Computed values

1. hexafluorobutadiene adsorbed on hydroxylated wurtzite ZnO(0001), with 5.6 bridging OH per nm², coverage 0.92 per nm², intact: RPBE-D3//r²SCAN+rVV10 (remark: not checked against measurements; the slab has an unscreened polarization field; a bond of the surface opens) adsorbate binding energy Eb (more negative = stronger binding) -2.15 eV
2. H_i close to the Si(111)–Si₃N₄ boundary, position 0.8 Å into a-Si₃N₄ from interface 2, 1 N nearest neighbours at charge +1, 1 Si nearest neighbours at charge -1, EF at the top of the Si valence band, chemical potential set by H₂ molecules: HISS (remark: one site in one model; not checked against measurements) defect formation energy in charge state +1 -0.28 eV, defect formation energy in charge state -1 1.53 eV
3. theta-Al2O3 [C2/m], interstitial H, net spin 0 μB at charge +1 and 1 μB at charge 0: DD-r²SCAN + one-dimensional multiphonon theory with HSE06 coupling (remark: one charge is never the lowest (negative U); such values missed their lab check badly, and real capture can be far faster) hole capture cross section by direct multiphonon emission at 300 K for the defect in charge state 0 1.3e-18 cm²
4. amorphous ternary oxide containing gallium and zinc in a mole ratio of 1 to 2, O atom (bonded to 2 Ga and 1 Zn; 3.06 Å from the defect) at interstitial H (charge -1; as H on metal; nearest metals Zn at 1.6 Å, Zn at 1.7 Å, Zn at 2.9 Å, Zn at 3.1 Å and Ga at 3.2 Å): LAK on r²SCAN geometries (remark: such values missed their lab check; a learned potential made the glass; usually not the lowest form at this charge) ¹⁷O quadrupole coupling C_Q (eQV_zz/h) 3.70 MHz
5. perovskite cell of 8 SrZrO₃ units with 1 of its strontium atoms replaced by cadmium, zero-stress geometry, space group Pm, pseudocubic axes labelled so that a ≤ b ≤ c: PBEsol on r²SCAN+rVV10 geometries (remark: this method missed its lab check) ion-clamped dielectric constant in the a direction 4.74, ε∞ (E ∥ b) 4.84, ε∞ along c 4.75
6. bulk InF3 [R-3c], etch reaction InF3(s) + CH3SH(g) → InF2(SCH3)(g) + HF(g): r²SCAN+rVV10 energy change of the overall reaction per etched atom 3.16 eV
7. hydroxylated α-cristobalite SiO₂(101) (single silanols, 4.9 OH/nm²), reaction O-H* + ZnMe2 → O-ZnMe* + CH4 (first ligand exchange), in-plane supercell area of 1.63 nm²: rev-vdW-DF2//r²SCAN+rVV10 (remark: r2SCAN+rVV10 missed its lab check on barriers) barrier height ΔE‡ referenced to the adsorbed reactant state 0.60 eV, TS energy relative to isolated reactants 0.21 eV, ΔE‡_rev (adsorbed products → TS) 1.49 eV, overall barrier for reaction and desorption, taken as the largest uphill energy difference from any earlier to any later state 0.60 eV
8. hydroxylated (001) surface of monoclinic HfO₂ with 7.6 bridging OH groups per nm², band of the bend of OH bonded to two Hf (mixed with the symmetric Hf-O stretch of O bonded to two Hf; the 5th highest in wavenumber of 5 such; one mode per cell) at the reacting site after the step O-H* + (O)2HfCl2* → (O)3HfCl* + HCl (earlier: HfCl4 binds at O-H and loses Cl as HCl, then the grafted group loses Cl as HCl to another O-H; one surface proton had also moved), in-plane cell area of 1.1 nm²: rev-vdW-DF2 (remark: not checked against measurements; the product may have lower forms; less sure, as it couples to atoms that were held) IR intensity per cell with the field normal to the surface 34 km/mol
9. the first intermediate in the aqueous cleavage of the Si-O bond of Si(OH)2F-OSiH3 (a cluster model of SiO2) by water, 1 further explicit water, in pure water, associative path; at this point: adduct: B3LYP-D4/C-PCM Si–O distance to the leaving group 1.649 Å
10. (CH₃)₂NNH₂* → CH₃N(CH₂)NH₂* + H* on acac-precovered Ru(0001) (2.5 acac/nm²), 1.59 nm² cell, acac: acetylacetonate: r²SCAN+rVV10//rev-vdW-DF2 (remark: the same calculation in rev-vdW-DF2 missed its lab check on clean surfaces' barriers) intrinsic activation energy of the surface step, from the adsorbed reactant 0.35 eV
11. SiH₂I₂ adsorption on CoSi(100) terminated by both Co and Si, bearing 1.9 preadsorbed ethylcyclopentadienyl ligands per nm², in-plane cell area 1.56 nm²: rev-vdW-DF2 (remark: it may split as it lands) total net Bader charge summed over the adsorbate atoms -0.22 e, work-function difference between the surface with and without the adsorbate 0.31 eV, highest harmonic wavenumber of the adsorbate 2181 1/cm
12. decomposition of surface-bound N₂H₄ to surface-bound NH₂NH and H on Ir(111) with 7.8 coadsorbed CO per nm², in-plane cell area 1.03 nm²: optB88-vdW//rev-vdW-DF2 (remark: the same calculation in rev-vdW-DF2 missed its lab check on clean surfaces' barriers; the layer rearranges into a higher form than its reference, and a lower one may exist) intrinsic activation energy of the surface step, from the adsorbed reactant 0.83 eV, transition-state energy relative to the separately adsorbed products 0.89 eV, ΔETS relative to the clean surface (gas-phase reference for both) 0.40 eV
13. an O vacancy with added H near the interface of SiO2 on the polar faces of 4H-SiC, 0.7 Å into the amorphous SiO2 from interface 2, the C face, (000-1), of 4H-SiC against SiO2: DFT-HSE06 (remark: one site in one model; this method missed its lab check) isotropic HFCC (29Si) of the atom with the largest spin population, charge state 0 -1387.5 MHz
14. Mg solute at the Σ9 (114)[11̄0] STGB in fcc Rh, solute coverage of 0.82 nm⁻²: RPBE (remark: the same calculation in r2SCAN missed its lab check) E_seg at the most stable site (reference: most stable site in bulk Rh, negative = bound) -0.63 eV
15. gas-phase protolysis SiH(N(CH3)2)(NH2)2 + NH3 → Si(N(CH3)2)(NH2)3 + H2: r²SCAN-D4//ωB97X-D3(BJ) (remark: the same calculation in ωB97M-V missed its lab check on activation energies) activation enthalpy at 298 K relative to the separated reactants on the singlet surface 126.5 kJ/mol
16. C on O's site near the interface of amorphous SiO2 on β-Ga2O3(-201), 3.2 Å inside β-phase Ga₂O₃ from interface #1: DFT-r2SCAN (remark: one site in one model; includes a wider rearrangement of the stack; an unsure charge correction; its depth differs with its charge; the same calculation in HSE06 missed its lab check) ε(+6/+4) above the β-Ga₂O₃ valence band maximum 1.19 eV
17. Si₄₀O₇₀ model of amorphous SiOₓ with x = 1.75, reaction Si-O + H2 → Si-H + H-O of one molecule with one Si-O bond, for one 1.63 Å Si–O bond selected for low product energy, attacked Si coordinated by 4 O, leaving O by 2 Si, Si–O–Si angle 139°: PBE0-D3(BJ) on r²SCAN+rVV10 geometries (remark: barely checked against measurements; the glass is a bond-switching model; probably about 0.2 eV too low, to judge by coupled cluster on molecules) ETS (vs. free gas + empty glass) 2.25 eV, activation energy relative to the molecule's lowest-energy state next to the bond 2.37 eV
18. atomic iodine adsorbed on the Si-terminated (111) surface of NiSi₂ with 5.2 preadsorbed CH₂CHCH₂ per nm², in-plane cell area 1.15 nm²: rev-vdW-DF2 (remark: the surface itself rearranges; the layer has a lower arrangement that the search missed; the search may have missed a lower arrangement of the layer) total net Bader charge summed over the adsorbate atoms -0.39 e, work-function difference between the surface with and without the adsorbate 0.29 eV, highest harmonic wavenumber of the adsorbate 95 1/cm
19. Si(100)-(2×1):H,NH₂ with one of each on every dimer and all NH₂ along the same edge of the row, Al atom (bonded to 3 C, and to N of the surface) of intact adsorbed AlMe3, coverage = 0.85/nm2: r²SCAN ΔSCF on r²SCAN+rVV10 geometries (remark: not checked against measurements) Al 2p3/2 binding energy shift relative to Al bonded to 3 C in gas-phase trimethylaluminum -3.11 eV, ΔBE_initial(Al 2p3/2) vs. Al bonded to 3 C in gas-phase AlMe3 -1.50 eV, ΔEFS, final-state Al 2p3/2 shift relative to Al with 3 C neighbours in free trimethylaluminium -1.61 eV
20. Cp ligand loss from Hf(N(CH₃)₂)2(Cp)* to give Hf(N(CH₃)₂)2* and adsorbed Cp on the Hf/N-terminated (100) surface of HfN: harmonic transition-state theory on r²SCAN+rVV10//rev-vdW-DF2 (remark: the same calculation in rev-vdW-DF2 missed its lab check on barriers; the barrier may be too low, as DFT didn't follow the whole path; a much lower path may exist; DFT didn't follow the whole path) log10(k1/s⁻¹), forward step, T = 200 °C 1.5, log10(k1/s⁻¹), forward step, T = 300 °C 3.6, log10(k1/s⁻¹), forward step, T = 400 °C 5.0, 300 °C reverse rate constant per site at unit coverages, log10(k/s⁻¹) 1.9
21. amorphous In-Zn oxide (In:Zn = 1:1), In atom (bonded to 5 O at 2.07 to 2.40 Å), defect-free, quenched sample 6: DFT-r2SCAN (remark: such values missed their lab check, which had only other elements; a learned potential made the glass) C_Q (e²qQ/h) of ¹¹⁵In 325 MHz, asymmetry parameter η of the electric field gradient tensor 0.38
22. heterostructure of monolayer ZrS₂ on polar monolayer CuInP₂Se₆, polar layer strained into a √3×√3 on 1×1 coincidence cell at 30° rotation, with both its copper side and its dipole facing ZrS₂: r²SCAN+rVV10 (remark: not checked against measurements) VBM energy difference ΔE_VBM (ZrS₂ minus polar layer) -1.134 eV, valence band maximum of ZrS₂ relative to the vacuum level below the polar layer -7.070 eV, ΔEC (ZrS₂ − polar layer) -1.072 eV, ZrS₂ CBM referenced to the vacuum level on the polar-layer side -5.532 eV
23. 1L-TaOF₂ in the NbOI₂-type phase, optimized from a polar starting geometry: DFT-PBEsol (remark: not checked against measurements; it has no polar well) lattice constant along the metal–oxygen chains 3.833 Å, repeat distance along the halogen-bridged axis 5.855 Å, vertical distance between the topmost and bottommost atoms 3.17 Å, metal–metal dimerization (long minus short M–M distance across the halogen bridges) 0.501 Å
24. fivefold site of GaF₃(011̄2), ligand transfer F* + HBr → Br* + HF, which hands Br to a top Ga atom (originally bonded to 5 F), surface area of 2.01 nm² per cell: ωB97M-V//r²SCAN+rVV10 (remark: r2SCAN+rVV10 missed its lab check on barriers; a higher saddle may lie on the way; a lower path may exist; the saddle covers only a later part of the step) reaction barrier with respect to the path's starting point 0.69 eV, transition state energy with respect to the separated reactants -0.34 eV, effective barrier including desorption, defined as the largest rise from any state to a later state 1.29 eV